Relaxed structures from a DFT study of interstitial N at the coincidence interface of C54 TiSi2(001) with two sheets of graphene

They can include metastable forms and reference structures, such as a clean host or a free molecule. Learned potentials proposed many of the starting structures, and made any amorphous part.

A slab (C48NSi42Ti21), relaxed in r2SCAN+rVV10 with the first 33 atoms held:
112
Lattice="7.103 4.1253 0 -7.1453 4.1253 0 0 0 32.85" pbc="T T F"
C 0.373 1.12 9.804
C -0.817 1.809 9.791
C 1.558 1.809 9.846
C -0.826 3.184 9.804
C 1.55 3.184 9.85
C 3.924 3.184 9.816
C -2.015 3.872 9.819
C 0.36 3.873 9.82
C 2.735 3.872 9.849
C 5.109 3.873 9.774
C -2.023 5.246 9.799
C 0.351 5.247 9.805
C 5.1 5.247 9.793
C -3.213 5.934 9.832
C -0.837 5.934 9.768
C -0.845 7.309 9.757
C 0.34 7.997 9.791
C -3.199 3.184 9.867
C -4.39 3.873 9.879
C -4.398 5.246 9.863
C 2.726 5.246 9.866
C 1.536 5.935 9.852
C 3.912 5.934 9.851
C 1.527 7.309 9.851
Ti 0.351 2.51 13.166
Si -1.908 3.836 13.214
Si 2.838 3.839 13.213
Si -4.543 5.298 13.215
Si 0.211 5.307 13.21
Si 4.976 5.291 13.208
Ti -2.051 6.631 13.166
Ti 2.7 6.632 13.16
Si 0.426 7.975 13.204
C -0.885 0.514 6.475
C -2.075 1.202 6.485
C 0.3 1.202 6.487
C -4.458 2.576 6.51
C -2.083 2.576 6.492
C 0.292 2.576 6.491
C 2.667 2.576 6.503
C -5.647 3.265 6.499
C -3.273 3.265 6.506
C -0.898 3.265 6.486
C 1.477 3.265 6.5
C 3.852 3.265 6.491
C -5.656 4.639 6.5
C -3.281 4.639 6.502
C -0.906 4.639 6.482
C 1.469 4.639 6.499
C 3.843 4.639 6.495
C -4.471 5.327 6.506
C -2.096 5.327 6.485
C 0.279 5.327 6.485
C 2.654 5.327 6.506
C -2.104 6.702 6.478
C 0.271 6.702 6.481
C -0.919 7.39 6.471
Si -3.192 1.842 15.315
Si 1.555 1.844 15.325
Si -0.861 3.171 15.325
Si 3.891 3.171 15.321
Ti -3.226 4.569 15.273
Ti 1.525 4.571 15.277
Ti 6.273 4.57 15.288
Si -0.842 5.964 15.323
Si 1.49 7.302 15.316
Si -3.264 3.187 17.442
Ti -5.599 4.573 17.445
Ti -0.847 4.566 17.45
Ti 3.897 4.571 17.434
Si -3.192 5.951 17.444
Si -0.803 1.826 17.452
Si 1.495 3.192 17.451
Si 1.556 5.955 17.45
Si -0.894 7.311 17.451
Si 0.329 1.126 19.577
Ti -2.035 2.519 19.559
Ti 2.726 2.505 19.566
Si -4.376 3.912 19.572
Si 0.371 3.892 19.593
Si 5.121 3.905 19.55
Si -2.077 5.229 19.565
Si 2.671 5.23 19.564
Ti 0.327 6.626 19.575
Ti 0.355 2.506 21.741
Si -6.733 3.903 21.679
Si -2.031 3.91 21.714
Si 2.771 3.891 21.72
Si 0.308 5.231 21.73
Si 5.049 5.241 21.657
Si -4.432 5.262 21.742
Ti -2.043 6.636 21.66
Ti 2.697 6.626 21.679
Ti -0.778 0.513 23.773
Si 3.986 3.285 23.815
Si 3.872 5.854 23.801
Si -0.885 5.988 23.825
Si 1.476 7.293 23.812
Si 1.607 1.887 23.915
Si -0.898 3.204 23.851
Ti -3.266 4.547 23.913
Ti 1.529 4.55 23.901
Si -0.86 1.886 25.941
Si -3.11 2.847 25.941
Ti -5.741 4.535 25.94
Ti -1.239 4.644 25.943
Si 0.922 6.098 25.93
Si -1.35 7.321 25.877
Ti 3.324 2.372 26.033
N -3.454 4.546 26.208
Si 2.932 4.88 26.186
Si 0.997 3.272 26.444

A slab (C48Si42Ti21), relaxed in r2SCAN+rVV10 with the first 33 atoms held:
111
Lattice="7.103 4.1253 0 -7.1453 4.1253 0 0 0 32.85" pbc="T T F"
C 0.373 1.12 9.804
C -0.817 1.809 9.791
C 1.558 1.809 9.846
C -0.826 3.184 9.804
C 1.55 3.184 9.85
C 3.924 3.184 9.816
C -2.015 3.872 9.819
C 0.36 3.873 9.82
C 2.735 3.872 9.849
C 5.109 3.873 9.774
C -2.023 5.246 9.799
C 0.351 5.247 9.805
C 5.1 5.247 9.793
C -3.213 5.934 9.832
C -0.837 5.934 9.768
C -0.845 7.309 9.757
C 0.34 7.997 9.791
C -3.199 3.184 9.867
C -4.39 3.873 9.879
C -4.398 5.246 9.863
C 2.726 5.246 9.866
C 1.536 5.935 9.852
C 3.912 5.934 9.851
C 1.527 7.309 9.851
Ti 0.351 2.51 13.166
Si -1.908 3.836 13.214
Si 2.838 3.839 13.213
Si -4.543 5.298 13.215
Si 0.211 5.307 13.21
Si 4.976 5.291 13.208
Ti -2.051 6.631 13.166
Ti 2.7 6.632 13.16
Si 0.426 7.975 13.204
C 0.302 1.099 6.484
C -2.081 2.473 6.488
C 0.294 2.473 6.488
C 2.669 2.473 6.502
C -3.27 3.162 6.503
C -0.896 3.162 6.483
C 1.479 3.162 6.499
C 3.854 3.162 6.49
C -5.653 4.536 6.498
C -3.279 4.536 6.501
C -0.904 4.536 6.48
C 1.471 4.536 6.498
C 3.846 4.536 6.492
C 6.22 4.536 6.472
C -4.468 5.224 6.505
C -2.094 5.224 6.484
C 0.281 5.224 6.484
C 2.656 5.224 6.504
C 5.031 5.224 6.481
C -2.102 6.598 6.476
C 0.273 6.598 6.48
C 2.647 6.598 6.508
C -0.917 7.287 6.469
C 1.458 7.287 6.498
Si 1.555 1.845 15.325
Si -0.86 3.171 15.324
Si 3.891 3.173 15.321
Ti -3.227 4.569 15.273
Ti 1.525 4.573 15.278
Ti 6.274 4.57 15.288
Si -0.842 5.966 15.324
Si 3.911 5.967 15.315
Si 1.49 7.303 15.317
Si -3.263 3.19 17.441
Si 1.493 3.193 17.45
Ti -5.603 4.575 17.446
Ti -0.848 4.567 17.448
Ti 3.899 4.57 17.436
Si -3.195 5.951 17.439
Si 1.551 5.956 17.45
Si -0.801 1.828 17.452
Si -0.895 7.309 17.454
Si 0.322 1.125 19.582
Ti -2.038 2.506 19.559
Ti 2.719 2.508 19.561
Si -4.377 3.914 19.563
Si 0.363 3.891 19.595
Si 5.122 3.905 19.557
Si -2.079 5.231 19.556
Si 2.673 5.234 19.551
Ti 0.327 6.628 19.587
Ti 0.354 2.5 21.74
Si -6.759 3.92 21.711
Si -2.007 3.909 21.674
Si 2.741 3.908 21.694
Si 0.318 5.224 21.736
Si 5.033 5.232 21.693
Si -4.458 5.258 21.706
Ti -2.025 6.626 21.664
Ti 2.683 6.632 21.661
Si 3.876 3.105 23.703
Si -3.161 1.984 23.753
Si -0.913 3.185 23.845
Ti -3.231 4.583 23.824
Si 1.499 7.304 23.809
Ti 1.545 4.532 23.907
Ti 6.254 4.585 23.863
Si -0.895 5.961 23.877
Si 1.586 1.841 23.951
Si 3.852 4.709 25.647
Si 1.417 6.098 25.908
Si -0.922 1.971 25.958
Ti 3.625 2.158 26.021
Ti -5.849 4.496 26.008
Ti -0.874 4.537 25.996
Si -0.932 7.123 26.065
Si -3.362 3.673 26.222
Si 1.25 3.014 26.273
